DFT results

formula	case	functional	remark	result
Si(111), with one Cl on each top Si atom, then modified (Cl replaced by F: 0.9 per nm²)	recoil ejection of SiF from the surface, kick along the outward normal to the group SiF as a whole, which has 3 Si-Si bonds to the surface and whose Si lies 2.07 Å below the highest atom, 1.15 nm² cell at 0 K, one trajectory after a recoil of 7.732 eV	r2SCAN molecular dynamics	-	ΔE_pot at 9.38 fs 0.91 eV; ΔE_pot at 19.89 fs 2.80 eV; ΔE_pot at 33.26 fs 4.57 eV; ΔE_pot at 49.62 fs 5.22 eV; ΔE_pot at 67.88 fs 5.49 eV; ΔE_pot at 90.71 fs 6.29 eV
rearranged form of amorphous HfO2 with F, then modified (O replaced by 2 F: 3.3 per nm²)	recoil ejection of HfF from the surface, kick along the outward normal to the group HfF as a whole, which has 1 Hf-O and 5 Hf-F bonds to the surface and whose Hf lies 2.21 Å below the highest atom, 1.19 nm² cell at 0 K, one trajectory after a recoil of 15.31 eV	r2SCAN molecular dynamics	may be off, as the trajectory didn't conserve energy well; a learned potential made the glass	ΔE_pot at 14.71 fs 1.57 eV; ΔE_pot at 27.47 fs 3.17 eV; ΔE_pot at 46.53 fs 4.45 eV; ΔE_pot at 65.2 fs 5.67 eV; ΔE_pot at 88.45 fs 5.97 eV; ΔE_pot at 114.45 fs 6.95 eV